First-principles data

According to r2SCAN+D4, cubic carbon bisulfide in Pa$\bar{3}$, #205 (under 1.5 GPa) (remark: doubtful: it includes the strain energy of another functional's geometry) has an enthalpy difference with respect to the Pnma structure of 6.41 meV/atom.
According to PET-OMAD-S (machine-learned potential), HCl in I4mm (at 1.5 GPa) (remark: doubtful: it includes the strain energy of another functional's geometry) has an enthalpy difference with respect to the Pnma structure of 53.79 meV/atom.
According to PET-OMat-S (machine-learned potential), hexagonal MoCoGe in P6$_3$mc, #186 (under 6 GPa) has an enthalpy difference with respect to the Pnma structure of 94.28 meV/atom.